DFT results

- substitutional Cu on the Ru site at the Σ7(321)[1̄11] symmetric tilt grain boundary in CsCl-type RuAl, 1.0 solute atoms per nm²: DFT (PBEsol) (remark: not checked against measurements) most-stable-site segregation energy, bulk RuAl same-site reference, negative when bound -0.62 eV